With DFT (PBE), we obtain for Mn6ZnGe (P4/mmm) (on the lattice of Mn6SnGe) a density of electronic states g(E) within roughly 0.2 eV on either side of the Fermi level of 1.327 states/eV per atom, a spin polarization P close to the Fermi level of -18.64 % and a largest atomic spin magnetic moment of 2.382 Bohr magnetons. With PW91, we obtain for orthorhombic NiGe (Pnma) (-0.8% uniaxial strain along [100]) a density of electronic states g(E) within roughly 0.2 eV on either side of the Fermi level of 0.277 states/eV per atom.